DFT results

compound & system & theory & magnetisation integrated within the Ag's atomic spheres at t = 204.38 fs [μB] & magnetisation integrated within the Ag's atomic spheres at t = 264.38 fs [μB] \\
\hline
bare Ag(100) & recoil ejection of Ag from the surface, kick along the outward normal to the Ag atom, which has 8 Ag-Ag bonds to the surface and is outermost, 1.33 nm² cell at 0 K, one trajectory after a recoil of 3.781 eV & r2SCAN molecular dynamics & 0.00 & 0.29 \\